Computed values

With BEEF-vdW on rescaled rev-vdW-DF2 geometries, we obtain for substitutional C on one Si site 1.9 Å below the Si-terminated TaSi2(10-12) surface (structural relaxation displaces carbon from the site) (remark: the same calculation in rev-vdW-DF2 missed its lab check on pure metals) a reaction energy for C substitution on the Si site, consuming CH4(g) and producing 2 H2(g) and Si(s) of 3.26 eV and an impurity segregation energy, E(this site) − E(same site type 4.2 Å deep) of -1.05 eV.
With HSE06 on r2SCAN geometries, we obtain for a Zn atom (bonded to 3 O and 1 H; to 5 O without the defect; 1.74 Å from the defect) at an O vacancy holding one H (charge -1; as H on metal; the missing O was bonded to 1 In and 3 Zn; nearest metals Zn at 1.5 Å, Zn at 2.0 Å, Zn at 2.1 Å, In at 2.1 Å and In at 3.5 Å) in amorphous In-Zn oxide (In:Zn = 1:3) (remark: such values missed their lab check; a learned potential made the glass; it may ionize in a larger cell; metals trap two of the electrons, and in HSE06 such forms are almost never as stable as charge +1) a QCC C_Q for Zn-67 of -16.0 MHz.
With HSE06-D3(BJ) on r2SCAN+rVV10 geometries, we obtain for a single CO molecule on freestanding monolayer h-BN with a pore formed by removing one N atom and its three neighbors and replacing the 6 edge atoms with O (at the transition state for permeation) a calculated band gap at Γ for a periodic sheet of 68 atoms of 5.88 eV.
With HISS, we obtain for an O vacancy with added 2 H near the interface of amorphous Al2O3 on amorphous In3GaZn2O8 (2.6 Å into the amorphous In3GaZn2O8 from interface 1) (remark: one site in one model; shallow levels aren't counted; the passivant doesn't stay bonded at the defect; the defect moves or rebonds away from this site; includes a wider rearrangement of the stack) an equilibrium charge state for EF = E_VBM of a-In3GaZn2O8 of 4 e and a stable defect charge for the Fermi level at the bottom of the conduction band of amorphous In3GaZn2O8 of 2 e.
With r2SCAN meta-GGA, we obtain for a freestanding nanowire (growth direction [100], diameter 0.98 nm) of tantalum phosphide (space group No. 109) (16 atoms/cell, cell formula Ta8P8) (remark: this method missed its lab check on elements' work functions; magnetic here, unlike the bulk, perhaps spuriously) a WF of 4.45 eV.
With r2SCAN meta-GGA, we obtain for R3m InGaZnO4 with 11.1% of the Ga atoms replaced by Al (1.4×10²¹ cm⁻³) (Ga and Zn ordered into distinct layers, neutral dopants in a periodic supercell, r2SCAN lattice constants of the pristine crystal) (remark: not checked against measurements) a mean Δa/a0 (free cell) of -0.164 %, a stress-free strain along c of -0.074 %, a strain normal to the c axis if the cell were allowed to relax of -0.210 %, a linear lattice strain per unit dopant concentration of -1.21 Å^3 and a calculated band gap change due to dopant-induced lattice strain alone of 0.017 eV.
Calculations on the reaction AlCl* + F* + SiCl4(g) → AlCl2* + SiFCl3(g) at a top Al atom (originally bonded to 5 F) on (11-20) facet of α-AlF3 (simulation cell with a 1.39 nm² cross-section parallel to the surface) with r2SCAN+rVV10 (remark: not checked against measurements; a state may be metastable) yield a reaction energy of ligand uptake of 0.24 eV.
Calculations on niobium diffusing by the vacancy mechanism in scandium trialuminide (space group No. 221) (on the Al sublattice, in a pair with one Al vacancy) with PBEsol on r2SCAN geometries (remark: not checked against measurements) yield an impurity–vacancy binding energy (positive if attractive) of 0.08 eV.
Calculations on perovskite (CaTiO3)_8 containing 5 substitutional Sn at Ti positions (one SQS supercell relaxed to zero stress, P1 symmetry, apc ≤ bpc ≤ cpc, monodomain, fixed-strain response at T = 0 K) with DFT-LDA (remark: not checked against measurements; seems to include a switch that may be irreversible; the cell is polar, so this may be a frozen ferroelectric's response; r2SCAN+rVV10 overestimates undoped CaTiO3's permittivity) yield an a-axis relative permittivity between −1 and +1 MV/cm of 80.5, an induced polarization along the a axis at 1 MV/cm for the stiffer field polarity of 3.24 μC cm⁻², a dielectric energy density under 1 MV/cm applied in the less polarizable sense along a of 1.53 J/cm³, a field-induced polarization along a at 1 MV/cm (softer sense) of 10.84 μC cm⁻² and a dielectric energy density under 1 MV/cm applied in the more polarizable sense along a of 4.75 J/cm³.
With HISS, we obtain for an O vacancy near the interface of amorphous HfO2 on amorphous In2O3 (1.0 Å into the amorphous HfO2 from interface 1, total charge 0, reaction: the O vacancy + H2 → 2 H on its cations) (remark: one path at one site in one model; an end point may not be fully relaxed; may include a change elsewhere in the stack; the path dips below its start; not checked against measurements) an initial-state energy relative to the isolated neutral site and gas-phase H2 of 0.73 eV.
With HISS, we obtain for Cl on O's site in amorphous InGaZnO4 of low density (5.24 g/cm³) (remark: a learned potential made the glass; not checked against measurements) a standard deviation σ of the site-resolved reaction energies for filling oxygen vacancies of charge 0 from ½Cl2 to give defects of charge +1 with the Fermi level at the bottom of the conduction band of 0.60 eV and a standard deviation σ of the site-resolved reaction energies for filling oxygen vacancies of charge +2 from ½Cl2 to give defects of charge +1 with the Fermi level at the bottom of the conduction band of 0.53 eV.
Calculations on an isolated pair of neutral N and S atoms (lowest electronic state found, classical scattering by the repulsive part of the potential, by centre-of-mass energy) with scalar-relativistic LDA (remark: not checked against measurements) yield a σm at 100 eV of 1.97 Å², a σm at 300 eV of 1.08 Å², a σm at 1000 eV of 0.443 Å² and a σm at 3000 eV of 0.173 Å².